Simulation summary

We ran WC on the (010) surface of BaAg5Zn2 (space group Immm) (11.4 Å film) (remark: doubtful: it includes the strain energy of another functional's geometry) and found that its E_surf is 1.02 J m⁻².